When Hf(CH$_3$)_ads → Hf_ads + CH$_3$_ads on Hf/N-terminated HfN(100) is calculated with r²SCAN+rVV10//rev-vdW-DF2 (remark: this method puts whole depositions too far uphill), the reaction energy relative to isolated adsorbed species, without coadsorbate interactions is 0.61 eV. When a lutetium–tantalum defect pair (LuHf–TaHf) in monoclinic HfO$_2$ [P2$_1$/c] (charge +1, spin 1/2, about C1 symmetry, nucleus: Ta with 7 O at 1.91 to 2.21 Å, part of the defect, 3.71 Å from the atom with the most spin) is calculated with HSE06 hybrid DFT (remark: transition-metal guests' couplings missed their lab check; the isotropic part lacks core polarization; in a test radical the isotropic part was over 25% off the all-electron value), the ¹⁸¹Ta anisotropic hyperfine parameter b (A∥ = a + 2b) is 0.17 MHz. We ran DD-r²SCAN on a substitutional cadmium impurity at the gallium site (CdGa) in β-Ga$_2$O$_3$ [C2/m] (Ga site with 6 O ligands, mean bond length 2.00 Å, net spin moment 1 μB when the charge is 0 and 0 μB when it is -1) and found that its mass-weighted displacement ΔQ between charge states 0 and -1 is 2.52 amu^½ Å and its maximum ionic displacement between the 0 and -1 charge states is 0.18 Å. We ran DD-PBE0 on HSE06 geometries on a titanium–oxygen defect pair (Ti$_\text{Si}$–O$_\text{i}$) in 4H-SiC (4H polytype, charge +1, spin 1/2, on the quasi-cubic site of Si, about Cs symmetry, nucleus: O with 1 C at 1.37 Å, 1 Si at 1.69 Å and 1 Ti at 1.93 Å, part of the defect, 1.37 Å from the atom with the most spin) and found that its isotropic ¹⁷O hyperfine constant A$_{iso}$ is -4.12 MHz, its ¹⁷O anisotropic hfi parameter (A∥ − a)/2 is -11.3 MHz, its e²qQ/h for ¹⁷O is 8.85 MHz and its N↑ − N↓ in the atom's Voronoi cell is 0.067 electrons. We ran rev-vdW-DF2 on a single Cr adatom on monolayer MoTe$_2$ (remark: the same calculation in r2SCAN+rVV10 missed its lab check on metal adatoms; a closer site of lower spin may have been missed) and found that its energy change on adsorbing an isolated atom on the surface (negative if bound) is -1.103 eV. When the reaction Ni(tmeda)Cl2* + SiH3* → Ni(tmeda)Cl* + SiH3Cl* on Ni/Si-terminated NiSi(010) (axes b < a < c) (tmeda: tetramethylethylenediamine) is calculated with optB88-vdW//rev-vdW-DF2 (remark: the same calculation in rev-vdW-DF2 missed its lab check; a pose with a barely broken bond is lower; the path may rise further; only an estimate, as no saddle converged), the activation energy relative to the separately adsorbed reactants is 0.37 eV. When COH(a) → CO(a) + H(a) on Ti$_5$Si$_3$(0001)-Si/Ti is calculated with RPBE//rev-vdW-DF2 (remark: the program warned about an electronic state), the activation energy from the adsorbed reactant is 0.28 eV. When a ferroelectric Pca2_1 ZrO$_2$(111) film sandwiched between Ru(0001) electrodes under short-circuit conditions (6 cation planes thick, hcp Ru strained to fit the film, abrupt single-domain model, polarization counted from cubic fluorite, with 1/2 O removed and 1/2 F added for each outermost cation at its top interface, polarized toward the top interface) is calculated with LDA on r²SCAN+rVV10 geometries (remark: not checked against measurements), the out-of-plane internal field E$_{int}$ in the film (positive if parallel to the polarization) is 0.8 MV/cm. We ran r2SCAN meta-GGA on an O atom (bonded to 1 Ga and 2 Zn; 3.89 Å from the defect) at an O vacancy holding two H (charge +2; as one H on metal and a hydroxyl; the missing O was bonded to 2 Ga and 1 Zn; nearest metals Ga at 1.9 Å, Ga at 1.9 Å, Ga at 3.5 Å, Zn at 3.8 Å and Ga at 3.8 Å) in amorphous Ga-Zn-O with Ga:Zn = 1:1 (remark: not checked against measurements; a learned potential made the glass; includes a lasting rearrangement of the glass; without the cell's charged background, about 0.2 eV higher per unit of positive charge; with the core hole its sign may differ) and found that its O 1s binding energy shift in the initial-state approximation, relative to the O mean in the pristine film is -0.59 eV and its O 1s binding energy shift without final-state effects, relative to the same atom in the absence of the defect is 0.15 eV. When an In atom (bonded to 5 O; 2.94 Å from the defect) at an O vacancy (charge 0; the missing O was bonded to 2 In and 2 Zn; nearest metals Zn at 1.7 Å, In at 1.9 Å, In at 2.3 Å, Zn at 2.3 Å and Zn at 2.9 Å) in amorphous In-Zn-O with In:Zn = 1:5 is calculated with r2SCAN meta-GGA (remark: not checked against measurements; a learned potential made the glass; it may ionize in a larger cell; with the core hole its sign may differ), the In 1s binding energy shift in the initial-state approximation, relative to the In mean in the pristine film is 0.32 eV and the In 1s binding energy shift without final-state effects, relative to the same atom in the absence of the defect is 0.06 eV. We ran DFT (PBEsol) on an SnS-type monolayer of SnSiSSe (Si and S above, Sn and Se below) (in a form with no polar shift, on its own relaxed lattice) (remark: not checked against measurements; the gap closes away from the polar form, so it's sensitive to the k-mesh) and found that its ΔE vs. the polar structure is 267.36 meV per 4-atom cell. When the reaction Al(CH3)* → Al* + CH3* on Al-terminated Al3Ti(110) precovered with 10.7 C per nm² (surface cell area 1.4 nm²) is calculated with r²SCAN+rVV10//rev-vdW-DF2 (remark: the same calculation in rev-vdW-DF2 missed its lab check on clean surfaces' barriers; the surface itself rearranges; the layer rearranges into a lower form than its reference; the layer has a lower arrangement that the search missed; the saddle has no imaginary mode on a rigid slab; may include a further rebuilding of the surface), the activation barrier for the back reaction starting from separately adsorbed products is 0.83 eV. When a C atom (in a molecule with no bond to the surface; bonded to 3 H and N; one of 4 alike) of intact adsorbed Mo(NtBu)2(NMe2)2 on β-Si3N4(0001) with 6.0 NH2 and 6.0 NH per nm² (coverage 0.67 per nm²) is calculated with r²SCAN on r²SCAN+rVV10 geometries, the ground-state Bader charge of C is 0.41 e, the final-state partial charge on C from Bader analysis, including the charge of the core hole is -0.73 e, the gain in QTAIM electron population of the adsorbate due to the core hole (exaggerates the charge transfer) is 0.06 and the range of initial-state C 1s core-level shifts among like atoms (max − min) is 0.34 eV. We ran r2SCAN meta-GGA on an O atom (bonded to 4 In; 2.74 Å from the defect) at an O vacancy holding one H (charge +1; as H on metal; the missing O was bonded to 3 In and 1 Zn; nearest metals In at 2.1 Å, In at 2.2 Å, In at 2.6 Å, Zn at 3.3 Å and In at 3.4 Å) in amorphous In-Zn-O with In:Zn = 5:1 (remark: such values missed their lab check; a learned potential made the glass) and found that its electric quadrupole coupling constant C_Q of the O-17 nucleus is -1.91 MHz and its EFG tensor asymmetry is 0.65. We ran DFT (PBEsol) on AgLaP2S6 (monolayer, CuInP2S6-type) (down-polarized, optimized from a polar initial structure) (remark: not checked against measurements) and found that its VBM relative to the vacuum level above is -6.353 eV and its vacuum-aligned CBM (top-side vacuum reference) is -4.018 eV. We ran r²SCAN ΔSCF on r²SCAN+rVV10 geometries on an O atom (bonded to 3 Cu of the surface) of the adsorbed product of the step OH* → O* + H* (earlier: OH is adsorbed alone) on clean (111) surface of copper (1.14 nm⁻² coverage) (remark: the product may have lower forms) and found that its O 1s binding energy (referenced to the Fermi level, calibrated to one measured line) is 528.64 eV. When a free-standing 1.1 nm thick (110) film of Al$_3$Os$_2$ [I4/mmm] (5-atomic-layer film with current flowing along [1-1-1] at 300 K) is calculated with PBEsol on rescaled r²SCAN geometries (remark: not checked against measurements), the conductance per unit width in the ballistic limit (Fermi energy shifted by -0.2 eV) is 6.40 G₀/nm, the conductance per unit width in the ballistic limit (Fermi energy shifted by -0.1 eV) is 7.34 G₀/nm, the conductance per unit width in the ballistic limit (Fermi energy shifted by +0.1 eV) is 5.75 G₀/nm and the conductance per unit width in the ballistic limit (Fermi energy shifted by +0.2 eV) is 5.10 G₀/nm. When the reaction Ru(Me-amd)2(CO)2* → Ru(CH3NC(CH3)NCH2)(Me-amd)(CO)2* + H* on Ru(10-15) precovered with 5.9 CO per nm² (1.69 nm² cell, Me-amd: N,N'-dimethylacetamidinate) is calculated with RPBE//rev-vdW-DF2 (remark: any barrier to entering the layer is left out), the E$_{TS}$ − E(gas-phase reactant) is 1.43 eV. When Al(111) with Pb in a quarter of its top layer is calculated with r²SCAN+rVV10 (remark: the added element's arrangement is assumed), the electron work function is 3.82 eV. We ran r²SCAN+rVV10//rev-vdW-DF2 on IrCl3 adsorbed on Ir(111) precovered with 7.8 NH per nm² (1.03 nm² cell) (remark: the same calculation in rev-vdW-DF2 missed its lab check on clean surfaces; the layer rearranges into a higher form than its reference, and a lower one may exist; an adsorbed state may be short-lived; the layer has a lower arrangement that the search missed) and found that its E$_{ad}$ (negative = bound) is -4.50 eV. We ran ωB97M-V//ωB97X-D3(BJ) on gaseous Ni(OH)(iPr-amd)⁻ (anion of: (N,N'-diisopropylacetamidinato)(hydroxo)nickel) and found that its 2S+1 (ground state) is 2. When the band of the umbrella of CH3 bonded to Si (mixed with the twist of CH2 bonded to C and N; 3 modes per cell) at the reacting site after the step O-H* + SiMe3(NC4H8) → O-SiMe2(NC4H8)* + CH4 on amorphous SiO$_2$ with 4.1 OH/nm² (cell area 1.5 nm²) is calculated with r²SCAN+rVV10 (remark: such values missed their lab check in r2SCAN+rVV10; one small patch, and a learned potential made the glass; the product may have lower forms), the intensity-weighted centroid of the harmonic frequencies is 1277 cm⁻¹ and the harmonic vibrational frequency upon H-to-D isotopic substitution is 1015 cm⁻¹. We ran RPBE on r²SCAN geometries on a substitutional lithium impurity at the nickel site (LiNi) in NiSi$_2$ [Fm-3m] (element-rich limits at μ$_i$ = μ$_i$(pure element) or where a vacancy formation energy reaches zero, other compounds neglected) (remark: not checked against measurements) and found that its solution energy of Li under Ni-rich conditions, relative to bulk Li is 2.42 eV and its solution energy of Li under Si-rich conditions, relative to bulk Li is 1.48 eV. We ran rev-vdW-DF2 on In in place of one Ti atom 0.4 Å below the Si/Ti-terminated TiSi(210) surface (axes b < c < a) and found that its Δz of In from the topmost clean-surface atoms (positive outward) is 0.17 Å, its distance of In from the ideal lattice position is 0.60 Å, its shortest d(In–Si) is 2.68 Å, its shortest d(In–Ti) is 3.21 Å, its QTAIM charge of In is 0.31 e and its maximum host-atom displacement is 0.18 Å. We ran HSE06 hybrid DFT on boron replacing a dangling-bond germanium atom back-bonded to three germanium atoms close to the Ge(001)–Al$_2$O$_3$ interface (depth 0.5 Å in the Ge, lower (001) face against Al$_2$O$_3$, interface 2) (remark: one site in one model; this method missed its lab check) and found that its Fermi contact coupling of 11B at the atom carrying the most spin, charge state -1 is 69.0 MHz. When a heterobilayer with GaS on top of polar CuGaP$_2$Se$_6$ (√3×√3 on 1×1 cells, rotated by 30°, the polar layer strained to fit) is calculated with r²SCAN+rVV10 (remark: not checked against measurements), the equi-biaxial in-plane strain ε$_∥$ in CuGaP$_2$Se$_6$ is -1.94 %, the magnitude of the electrostatic potential drop across a lone CuGaP$_2$Se$_6$ layer on this lattice is 0.356 V and the equi-biaxial in-plane strain ε$_∥$ in GaS is 0.00 %. We ran LAK ΔSCF on r²SCAN geometries on an O atom (neighbours Ga at 2.08 Å (which has 4 O), In at 2.09 Å (5 O), In at 2.14 Å (5 O), In at 2.50 Å (6 O); 2.47 Å from the defect) at an O vacancy (charge +2; the missing O was bonded to 1 In, 1 Ga and 1 Zn; nearest metals Ga at 2.2 Å, In at 2.5 Å, Zn at 2.6 Å, In at 3.1 Å and Ga at 3.5 Å) in amorphous In-Ga-Zn-O (In:Ga:Zn = 3:2:1) (remark: not checked against measurements; a learned potential made the glass; without the cell's charged background, about 0.2 eV higher per unit of positive charge) and found that its O 1s core-level binding energy shift relative to the O average in the defect-free film is 0.73 eV. When Ga on P's site in zinc-blende InP [F-43m] (charge -1, spin 1/2, about C1 symmetry, nucleus: P with 4 In at 2.55 to 2.62 Å, 4.09 Å from the atom with the most spin) is calculated with HSE06 hybrid DFT, the N↑ − N↓ in the atom's Voronoi cell is 0.051 electrons, the s-projected spin magnetization within the atom's PAW sphere is 0.004 electrons and the p-orbital spin population in the atom's PAW sphere is 0.027 electrons. When a shorted capacitor of polar (Pca21) Hf0.5Zr0.5O2 (111) between Ir(111) electrodes (6 cation planes thick, ordered alloy, fcc Ir strained to fit the film, abrupt single-domain model, polarization counted from cubic fluorite, with 1/2 O added and 1/2 H added for each outermost cation at its top interface, polarized toward the top interface) is calculated with PBEsol on r²SCAN+rVV10 geometries (remark: the same calculation in HSE06 missed its lab check), the Φ$_n$ (P pointing away from the interface) is 1.93 eV, the electron Schottky barrier height with polarization pointing toward the interface is 2.55 eV, the hole barrier height for polarization directed away from the interface is 2.10 eV and the Φ$_p$ (P pointing toward the interface) is 1.48 eV. When an O atom (neighbours Zn at 2.01 Å (which has 4 O), Zn at 2.03 Å (5 O), Zn at 2.04 Å (3 O), Zn at 2.05 Å (5 O); 3.37 Å from the defect) at an O vacancy with one H 2.4 Å away (charge -1; as H on metal; the missing O was bonded to 1 In and 2 Zn; the metals nearest to the vacant site are Zn at 1.5 Å, Zn at 1.6 Å, In at 2.4 Å, Zn at 2.8 Å and Zn at 2.9 Å) in amorphous In-Ga-Zn oxide (In:Ga:Zn = 5:1:6) is calculated with HSE06 on r²SCAN geometries (remark: such values missed their lab check; a learned potential made the glass; it may ionize in a larger cell; metals trap two of the electrons, and in HSE06 such forms are almost never as stable as charge +1), the electric quadrupole coupling constant C_Q of the O-17 nucleus is -1.78 MHz and the EFG tensor asymmetry is 0.86. When tungsten on the silicon site (WSi) in WSi$_2$ [I4/mmm] is calculated with RPBE + dilute-defect thermodynamics with r²SCAN vibrations (remark: not checked against measurements; may not be converged with the cell's size), the log10 of the equilibrium defect site fraction (per lattice site) at 400 °C, on-stoichiometry is -30.8, the base-10 logarithm of the equilibrium number of defects per lattice site at 400 °C in off-stoichiometric material with 0.2 at.% excess silicon is -45.9 and the base-10 logarithm of the equilibrium number of defects per lattice site at 400 °C in off-stoichiometric material with 0.2 at.% excess tungsten is -2.8. When substitutional manganese (MnGe) in diamond-cubic Ge (at the measured lattice, charge -2, spin 5/2, about Td symmetry, nucleus: Ge with 3 Ge at 2.43 to 2.44 Å and 1 Mn at 2.46 Å, 2.46 Å from the atom with the most spin, mean of 4 alike) is calculated with DD-PBE0 on HSE06 geometries (remark: the isotropic part lacks core polarization), the isotropic ⁷³Ge hyperfine constant is 2.40 MHz and the ⁷³Ge axial hyperfine parameter b (defined by A∥ = a + 2b) is 0.11 MHz.